We ran phonons alone in r²SCAN, at 300 K on ZrTa2N (#129) and found that its mean free path of electrons at 300 K in r2SCAN is 3.7 nm.
When the (102) surface of Mg3HgTe4 (I-42m) is calculated with r²SCAN+rVV10, the surface energy is 0.41 J/m2.
We ran r2SCAN on Nd2IrAg (P21/m) and found that its shear modulus is 21 GPa and its Young's modulus is 58 GPa.
We ran r²SCAN+rVV10 on AgZn2GaSe2S2 (#8) and found that its shear modulus is 23 GPa and its Young's modulus is 63 GPa.
We ran r2SCAN on MnGa2Se4 (#121) and found that its energy of formation is -0.78 eV/atom.
When Zn2GaO2N (#36) (temperature: 300, grain: 20) is calculated with Boltzmann equation in r²SCAN, the mean lattice thermal conductivity at 300 K by the Boltzmann equation in r2SCAN is 35.50 W/(m K), the lattice thermal conductivity in its worst direction at 300 K by the Boltzmann equation in r2SCAN is 25.82 W/(m K), the ratio of the best direction's lattice thermal conductivity to the worst's at 300 K by the Boltzmann equation in r2SCAN is 1.60, the mean width of the phonons, as a share of their frequency, at 300 K by the Boltzmann equation in r2SCAN is 0.79 %, the share of the lattice thermal conductivity that is tunnelling between modes at 300 K by the Boltzmann equation in r2SCAN is 0.66 % and the mean lattice thermal conductivity in r2SCAN at 300 K in grains of 20 nm is 7.9 W/(m K).
We ran r²SCAN+U on CdPt3O6 (#65) and found that its volume is 11.7 Å³/atom.
When Zr2ZnIn3 (#119) (spin-orbit: if heavy) is calculated with linear response in r²SCAN, the electron-phonon coupling λ in r2SCAN, with any correction for spin-orbit coupling is 0.27.
We ran r2SCAN on Tm4Os7Ge6 (#229) and found that its phonon-limited resistivity at 300 K along the best direction in r2SCAN is 113.33 μΩ cm.
When NaCl-type LaO is calculated with r2SCAN, the density is 7.50 g/cm³, the energy above competing phases is 13 meV/atom and the states at Fermi level is 0.51 per eV per atom.
When the (11-1) surface of NiWO4 (P2/c) is calculated with r²SCAN+U, the surface energy is 0.92 J/m2.
When GeSeS (I212121) is calculated with HSE06, the calculated least direct gap is 2.90 eV.
When Ca2La2MgTi3O12 (#2) is calculated with r²SCAN+rVV10, the volume is 11.7 Å³/atom.
We ran r²SCAN+rVV10 on Sb3SeS3 (P-1) and found that its energy of formation is -0.20 eV/atom.
We ran r2SCAN on the (130) surface plane of CaNiIn2 (#63) (non-spin-polarized) and found that its surface energy is 0.86 J/m2.
We ran r2SCAN on NaAu3O4 (#223) and found that its volume is 13.0 Å³/atom.
When the (101) surface plane of In2Si2O7 (#14) is calculated with r2SCAN, the surface energy is 1.29 J/m2.
When Sr4V4O11 (#6) is calculated with HSE06, the calculated least direct gap is 1.28 eV.
When orthorhombic Gd2TiO5 (temperature: 300, mass of: Gd, mass: 61.5) is calculated with Boltzmann equation in r²SCAN+U, with Gd's mass set to 61.5, the mean width of the phonons, as a share of their frequency, at 300 K by the Boltzmann equation in r2SCAN+U, with one element's mass changed is 1.79 %, the share of the lattice thermal conductivity that is tunnelling between modes at 300 K by the Boltzmann equation in r2SCAN+U, with one element's mass changed is 7.72 %, the share of the heat-carrying phonons' scattering that is by four-phonon collisions at 300 K by the Boltzmann equation in r2SCAN+U, with one element's mass changed is 3.3 % and the free path beyond which half of the heat is carried at 300 K by the Boltzmann equation in r2SCAN+U, with one element's mass changed is 49.9 nm.
When Y3VO6 (#36) is calculated with Meep, on r²SCAN+U with the gap of HSE06, the wire-grid extinction ratio at 193 nm is 9.6 dB and the wire-grid transmittance at 193 nm is 50 %.
When Mg2TaN3 (#36) is calculated with r²SCAN+rVV10, the volume is 13.1 Å³/atom.
We ran r2SCAN on the (110) surface plane of A15 Nb3Si (#223) and found that its surface energy is 2.18 J/m2.
We ran r2SCAN on the (20-1) surface plane of Ba3O2Cl (#12) and found that its work function is 2.47 eV.
We ran r²SCAN+rVV10 on Cu2CdSnSeS3 (Cm) and found that its bulk modulus is 72 GPa.
We ran G0W0@r²SCAN (with r²SCAN's spin-orbit coupling added) on Ba3ZnO4 (R-3c) and found that its calculated excess of the least direct gap over the band gap by G0W0 with spin-orbit coupling is 0.04 eV.
When MnFe14Ga (#65) is calculated with r2SCAN, the volume is 12.0 Å³/atom.
When the (0001) surface of CsRb2Ho(PO4)2 (P-3m1) is calculated with r2SCAN (remark: may be polar), the surface energy is 0.77 J/m2.
We ran r2SCAN on Sc3V2Si3 (P63/mcm) and found that its density is 4.00 g/cm³, its energy above competing phases is 25 meV/atom, its cohesive energy is 5.15 eV/atom and its states at Fermi level is 0.29 per eV per atom.
When Ga2SiO5 (#2) (temperature: 300, grain: 20) is calculated with Boltzmann equation in PBEsol, the mean lattice thermal conductivity at 300 K by the Boltzmann equation in PBEsol is 7.50 W/(m K), the lattice thermal conductivity in its worst direction at 300 K by the Boltzmann equation in PBEsol is 6.53 W/(m K), the ratio of the best direction's lattice thermal conductivity to the worst's at 300 K by the Boltzmann equation in PBEsol is 1.32, the mean width of the phonons, as a share of their frequency, at 300 K by the Boltzmann equation in PBEsol is 1.80 %, the share of the lattice thermal conductivity that is tunnelling between modes at 300 K by the Boltzmann equation in PBEsol is 8.25 % and the mean lattice thermal conductivity in grains of 20 nm at 300 K by the Boltzmann equation in PBEsol is 2.57 W/(m K).
We ran HSE06 on Ag2In2Te3Se (#5) and found that its highest vibration at Γ, without the longitudinal shift, in HSE06 is 195 cm⁻¹, its strength of the strongest infrared line in HSE06 is 217 km/mol per formula unit, its strength per volume of all the infrared lines in HSE06 is 3.78 km/mol per Å³, its share of the strongest infrared line in the strength of all, in HSE06 is 22 % and its frequency of the strongest infrared line in HSE06 is 195 cm⁻¹.
We ran HSE06 on β-HgS (#216) and found that its net moment is 0.00 μB/atom.
When chalcopyrite AgInS2 (#122) (temperature: 600, bands: hse06, doping: 19) is calculated with Boltzmann transport at a constant relaxation time (r²SCAN's bands fitted to HSE06's, with spin-orbit coupling), the Seebeck coefficient with 10¹⁹ holes per cm³ at 600 K from the bands alone is 446 μV/K, the conductivity mass with 10¹⁹ holes per cm³ at 600 K is 1.00 mₑ, the complexity factor with 10¹⁹ holes per cm³ at 600 K is 2.0, the peak power factor with holes at 600 K for 10 fs is 35.0 μW/(cm K²), the peak power factor with holes at 600 K for 10 fs along the best axis is 35.1 μW/(cm K²) and the ratio of the best axis's peak power factor with holes at 600 K to the worst axis's at that doping is 1.0.